DFT results

Experimentally, VMn2Al (Fm-3m) has an ordered moment of 1.5 μB (L21, for Mn, 298 K, neutron powder diffraction).
Task: estimate the GGA-PBEsol result for Heusler VMn2Al (remark: doubtful).
Answer: D(E) averaged from about 0.2 eV below to about 0.2 eV above E_F 0.716 states/eV per atom, ⟨v_F⟩ 2.227 10⁵ m/s, spin polarization ratio near the Fermi energy -91.20 % and maximum atom-resolved spin moment 1.288 μ_B

Task: estimate the GGA-PBE result for NbMoAs4 (space group C2/m).
Answer: D(E) averaged from about 0.2 eV below to about 0.2 eV above E_F 0.572 states/eV per atom